Calculations on V12NiGe3 [Pmmm] with r2SCAN yield a zz component of the Ni electric-field-gradient tensor in its principal axis system of 0.29 ×10²¹ V/m², a nickel electric field gradient (EFG) asymmetry parameter of 0.83, a size of the Ni NMR quadrupolar coupling CQ of 1.15 MHz and a maximum nickel nuclear quadrupole resonance (NQR) frequency of 0.636 MHz.